Q: What does r2SCAN+SOC give for W2Co3Al in Cmmm (biaxially strained by -3.6% in the (001) plane)?
A: The atomic volume is 11.9 Å³ per atom.

Q: What does DFT-PBEsol give for AgBiSTe in R3m?
A: The atomic volume is 24.5 Å³ per atom.